First-principles data

monoclinic (P21/c) ZrO2 with Mg on 6.25% of the cation sites and Ta on 12.5% of the cation sites, stress-free, one quasi-random Zr26Ta4Mg2O64 cell
functional: r2SCAN+rVV10
remark: not checked against measurements
shortest edge of the pseudocubic cell: 5.096 Å
middle edge of the pseudocubic cell: 5.197 Å
longest edge of the pseudocubic cell: 5.267 Å

polar orthorhombic (Pca21) HfO2 with Gd on 6.25% of the cation sites and compensating vacancies on 1.56% of the O sites, clamped to the polar phase's (111) plane at -2% biaxial strain, in its own lowest orientation, one quasi-random Hf30Gd2O63 cell
functional: r2SCAN+rVV10
remark: not checked against measurements
shortest edge of the pseudocubic cell: 5.013 Å
middle edge of the pseudocubic cell: 5.044 Å
longest edge of the pseudocubic cell: 5.202 Å

Cr-doped tetragonal (P42/nmc) Hf<sub>0.5</sub>Zr<sub>0.5</sub>O<sub>2</sub> with Cr on 12.5% of cation sites and compensating vacancies on 3.12% of O sites, stress-free, one quasi-random Hf14Zr14Cr4O62 cell
functional: r2SCAN
remark: not checked against measurements; the tetragonal cell is distorted, and is tetragonal only on average
shortest edge of the pseudocubic cell: 5.053 Å

antipolar orthorhombic (Pbca) HfO<sub>2</sub> co-doped with 12.5 cat.% Sc and 6.25 cat.% Mo, stress-free, one quasi-random Hf26Sc4Mo2O64 cell
functional: PBEsol
remark: not checked against measurements
shortest edge of the pseudocubic cell: 4.978 Å
middle edge of the pseudocubic cell: 5.034 Å
longest edge of the pseudocubic cell: 5.205 Å

antipolar o-HfO<sub>2</sub> (Pbca) with 6.25% In cation substitution compensated by 1.56% vacancies on the O sublattice, clamped to the polar phase's (001) plane at 0% biaxial strain, in its own lowest orientation, one quasi-random Hf30In2O63 cell
functional: LDA
remark: not checked against measurements
shortest edge of the pseudocubic cell: 4.987 Å
middle edge of the pseudocubic cell: 4.997 Å
longest edge of the pseudocubic cell: 5.184 Å

Hf<sub>0.5</sub>Zr<sub>0.5</sub>O<sub>2</sub>:Sc,P (9.38 and 9.38 cat%, respectively) in the monoclinic P21/c phase, stress-free, one quasi-random Hf13Zr13Sc3P3O64 cell
functional: PBEsol
remark: not checked against measurements
shortest edge of the pseudocubic cell: 5.130 Å
middle edge of the pseudocubic cell: 5.190 Å
longest edge of the pseudocubic cell: 5.350 Å

tetragonal (P42/nmc) Hf0.25Zr0.75O2 with Ti on 6.25% of the cation sites, stress-free, one quasi-random Zr23Hf7Ti2O64 cell
functional: HSE06
remark: not checked against measurements
shortest edge of the pseudocubic cell: 5.063 Å
middle edge of the pseudocubic cell: 5.065 Å
longest edge of the pseudocubic cell: 5.213 Å

antipolar orthorhombic (Pbca) HfO<sub>2</sub> co-doped with 6.25 cat.% Sc and 3.12 cat.% W, stress-free, one quasi-random Hf29Sc2WO64 cell
functional: r2SCAN
remark: not checked against measurements
shortest edge of the pseudocubic cell: 4.998 Å
middle edge of the pseudocubic cell: 5.057 Å
longest edge of the pseudocubic cell: 5.221 Å

polar orthorhombic (Pca21) ZrO2 with Ga on 6.25% of the cation sites and compensating vacancies on 1.56% of the O sites, clamped to the polar phase's (001) plane at +2% biaxial strain, in its own lowest orientation, one quasi-random Zr30Ga2O63 cell
functional: r2SCAN
remark: not checked against measurements
shortest edge of the pseudocubic cell: 5.007 Å
middle edge of the pseudocubic cell: 5.163 Å
longest edge of the pseudocubic cell: 5.386 Å

Ca/Ta co-doped tetragonal ZrO<sub>2</sub> (P42/nmc) with 6.25% Ca and 12.5% Ta on the cation sites, stress-free, one quasi-random Zr26Ta4Ca2O64 cell
functional: r2SCAN
remark: not checked against measurements; the tetragonal cell has distorted in this method
shortest edge of the pseudocubic cell: 5.095 Å
middle edge of the pseudocubic cell: 5.115 Å
longest edge of the pseudocubic cell: 5.313 Å

tantalum- and nitrogen-doped tetragonal Hf<sub>0.5</sub>Zr<sub>0.5</sub>O<sub>2</sub> (space group P42/nmc) with Ta on 12.5% of the cation sites and N on 6.25% of the anion sites, stress-free, one quasi-random Hf14Zr14Ta4O60N4 cell
functional: PBEsol
remark: not checked against measurements
shortest edge of the pseudocubic cell: 5.043 Å
middle edge of the pseudocubic cell: 5.071 Å
longest edge of the pseudocubic cell: 5.182 Å

antipolar orthorhombic (Pbca) HfO<sub>2</sub> co-doped with 6.25 cat.% Y and 6.25 cat.% Ta, clamped to the polar phase's (001) plane at +2% biaxial strain, in its own lowest orientation, one quasi-random Hf28Y2Ta2O64 cell
functional: LDA
remark: not checked against measurements
shortest edge of the pseudocubic cell: 4.882 Å
middle edge of the pseudocubic cell: 5.089 Å
longest edge of the pseudocubic cell: 5.292 Å